Computed values

Q: What does r2SCAN give for YPd8Ga4 (space group I4/mmm)?
A: The permittivity at 633 nm (ε1) is -5.7 and the permittivity at 633 nm (ε2) is 17.

Q: What does r²SCAN+rVV10 give for lithium phosphinate (space group C2/m, #12)?
A: The field gradient Vzz (Li) is 0.066 ×10²¹ V/m², the field gradient's asymmetry (Li) is 0.42, the quadrupole coupling size (Li) is 0.064 MHz, the highest NQR line (Li) is 0.033 MHz, the field gradient Vzz (H) is 1.60 ×10²¹ V/m² and the field gradient's asymmetry (H) is 0.01.